Computed values

1. AuCrO2 (R-3m), on the lattice of AgCrO2: PBEsol max. atomic spin moment ms 2.858 μB
2. Cr2Sb2Fe2O9 (P21/c): PBE+U max. atomic spin moment ms 4.200 μB